Calculated properties

Y$_3$PtAu$_2$In$_3$ (P31m, No. 157), neutral H$_{i}$, 27-atom simulation cell, with respect to the elemental phases | r2SCAN+D3(BJ)-ATM | formation energy: -0.30 eV
Hf$_3$ZrTiN$_5$ (R3m, No. 160), Se$_{N}$ (site 2 of 5), 1 of 20 replaced | r2SCAN+rVV10+SOC | density of states within about 0.4 eV of the Fermi level: 0.328 states/eV per atom
PuIr2 (Fd-3m), Ca substituting for Pu, 1 in 8 | DFT (LDA) (remark: doubtful: it includes the strain energy of another functional's geometry) | substitution energy: 0.45 eV
Li$_2$BF$_5$ (Fddd, No. 70), Si$_{B}$, 1 of 4 replaced | DFT-PBEsol (remark: doubtful: it relaxed to a cell whose proportions differ from the given one's by over 8%) | net spin moment of the cell: 1 μB | largest spin moment on one atom: 0.113 μB
Cu$_4$O$_3$ (I4$_1$/amd, No. 141), C$_{O}$ (site 1 of 2), 1 of 12 replaced | PBEsol+DMFT | largest lasting moment of a d shell in the paramagnet: 0.824 μB | largest instantaneous moment of a d shell: 0.947 μB
TaWMo$_2$, (010)-oriented film, ~9 Å thick, indexed on the ordered crystal's axes, outermost Mo replaced by Nb | DFT-HSE06 | calculated band gap: 0.00 eV
TaMo (I4/mmm, No. 139), (110) slab, 8.0 Å slab | DFT-r2SCAN | surface energy: 3.41 J/m²
Au$_2$AgZn (P4/mmm, No. 123), (110) slab, 8.3 Å slab | DFT-HSE06 | calculated band gap: 0.00 eV
MnAu$_4$Al$_2$ (I4/mmm, No. 139), Cu$_{Mn}$, 1 of 4 replaced | DFT-PBEsol | substitution energy: -0.06 eV
TiTaSn4 (I4/mcm), Mo substituting for Ti, 1 in 4 | DFT-r2SCAN | density of states within about 0.4 eV of the Fermi level: 0.578 states/eV per atom
Ga$_4$Al$_2$In$_2$TeSe$_3$S$_4$ (Cm, No. 8) | r2SCAN+D3(BJ) (remark: doubtful: it includes the strain energy of another functional's geometry) | energy of mixing from Ga2AlInSe2S2 and Ga2AlInTe2S2 in the P3m1 structure: 3.064 meV/atom
Hf$_6$Zn$_5$CoN$_2$ (Cm, No. 8), close dopant pair | DFT-HSE06 (remark: doubtful: the average over energy may be far from the value at the Fermi level itself, and can even change the other way) | density of states within about 0.4 eV of the Fermi level: 0.438 states/eV per atom
GaAl$_3$P$_2$Sb$_2$ (Amm2, No. 38), In$_{Ga}$, 1 of 4 replaced | DFT-r2SCAN | substitution energy: 0.14 eV
Ti$_5$V$_3$C$_2$N$_2$ (Cm, No. 8) | MS-B86bl | density of states within about 0.4 eV of the Fermi level: 0.555 states/eV per atom
Sb$_3$Te$_2$ (C2/m, No. 12) | DFT-PBEsol | volume: 30.5 Å³ per atom
In$_2$AlN$_2$As (Imm2, No. 44), (100) slab, 9.2 Å slab | DFT-r2SCAN | ionization energy: 5.31 eV
ScGa$_2$F$_9$ (P$\bar{3}$m1, No. 164) | DFT-r2SCAN (remark: doubtful: the cell and its end members may not have kept one structure) | energy of mixing from ScF3 and GaF3 in the Pm-3m structure: -7.403 meV/atom
Mg3ZnGa2P2N8 (P1) | r2SCAN+D3(BJ)-ATM | static dielectric constant: 8.8
Cs$_2$GeSe$_3$ (C2/m, No. 12) | DFT-HSE06 | lattice constant a: 14.66 Å | lattice constant b: 7.514 Å | lattice constant c: 10.63 Å
In4GaNAs4 (I-4), (100) surface, 13.6 Å film | DFT-r2SCAN | electron affinity: 4.26 eV
Nb$_2$IrRh (P4/mmm, No. 123) | r2SCAN+SOC | density of states within about 0.4 eV of the Fermi level: 0.809 states/eV per atom
KInF$_3$ (R$\bar{3}$, No. 148) | DFT-HSE06 | volume: 19.2 Å³ per atom
K2NiF4-type barium orthostannate, Y$_{Ba}$, 1 of 10 replaced | rev-vdW-DF2 (remark: doubtful: it includes the strain energy of another functional's geometry) | substitution energy: 0.12 eV
W$_2$Te$_3$S (Cm, No. 8) | r2SCAN+rVV10 | density: 9.036 g/cm³ | mean distance to the nearest neighbour: 2.564 Å | lattice constant a: 28.67 Å | lattice constant b: 3.441 Å | lattice constant c: 5.946 Å | β of the conventional cell: 101.2 °
half-Heusler HfRhAs (F$\bar{4}$3m, No. 216) | GAM | lowest optical phonon at the zone centre (negative if imaginary): 162.0 cm⁻¹
K$_2$BaCr$_2$O$_8$ (R$\bar{3}$m, No. 166), vanadium-on-chromium substitution, 1 of 4 replaced | TM | calculated widest gap near the Fermi level: 2.334 eV | calculated gap between filled and empty levels: 0.032 eV
BaRh$_2$GeP (I4mm, No. 107) | DFT-r2SCAN | formation energy: -0.99 eV per atom
Mg$_4$PtCu (I422, No. 97) | DFT-HSE06 (remark: doubtful: it includes the strain energy of another functional's geometry) | formation energy: -0.46 eV per atom
Pt$_2$BiTe$_3$ (P$\bar{3}$m1, No. 164), neutral Pt$_{Te}$, simulation box of 36 atoms | DFT-r2SCAN | mean outward shift of the defect site's first shell of neighbours: -0.043 Å | largest shift of a host atom: 0.643 Å
ruthenium monohydride (RuH) (Fm$\bar{3}$m, No. 225), Mn$_{Ru}$, 1 of 16 replaced | DFT-HSE06 | density of states within about 0.4 eV of the Fermi level: 0.410 states/eV per atom | spin polarisation near the Fermi level: -8.72 % | net spin moment of the cell: 2.805 μB | largest spin moment on one atom: 3.841 μB
TaVN (P3m1) | DFT-r2SCAN | density of states within about 0.2 eV of the Fermi level: 0.490 states/eV per atom | mean Fermi velocity: 4.711 10⁵ m/s
orthorhombic Ti$_3$Sn, (110) slab, 15.0 Å slab | DFT-HSE06 (remark: doubtful: it includes the strain energy of another functional's geometry) | surface energy: 1.67 J/m²